1. Si(100)-(2×1), with one Cl on each dimer atom, etch step (*Si)2(*SiCl)SiCl + Cl(g) → (*Si)2SiCl2 + *SiCl• (Cl• breaking the Si-Si dimer bond), 1.18 nm² cell: HSE06-D3(BJ)//r2SCAN+rVV10 with a ωB97M-V cluster correction (remark: not checked against measurements; without the halogen atom's spin-orbit coupling) pre-reaction adsorption energy, negative for a bound state -0.14 eV, energy of the product relative to the separated reactants -1.57 eV